Computed values

[ωB97X-D3(BJ)] pre-reaction complex of the gas-phase ligand exchange RhCl(CO)2 + Si2H6 → RhH(CO)2 + SiH3SiH2Cl, singlet: entropy change from the isolated reactants at 298 K and 1 bar = -161.7 J/(mol K), length of the additional Rh-Si bond between the two reactants = 2.32 Å, Rh–Si Mayer BO (additional inter-reactant bond) = 0.86, net Hirshfeld charge on the first reactant moiety = 0.06 e
[ωB97X-D3(BJ)] gaseous C2F2, name: difluoroacetylene: Hirshfeld atomic charge of each F = -0.01 e, Hirshfeld atomic charge of each C = 0.01 e
[RPBE//rev-vdW-DF2] SiBr4* dissociation into SiBr3* and Br* on the Si-terminated C49-TiSi2(021) surface (a < c < b) (remark: not checked against measurements): Δ_rE for separately adsorbed species = -0.78 eV
[dielectric-dependent r2SCAN hybrid on r2SCAN geometries] Si (Fd-3m, cubic), Fe_i at the 90° Shockley partial, Burgers vector 1/6⟨112⟩, line along ⟨110⟩, glide plane (111), core structure: glide set, with the single-period reconstruction, one defect per 15.4 Å of line (remark: the same calculation in r2SCAN missed its lab check; for the charge and state that HSE06 prefers; the clean core has a lower form, which was corrected for): defect–dislocation binding energy for q = +1, positive for attraction = 0.27 eV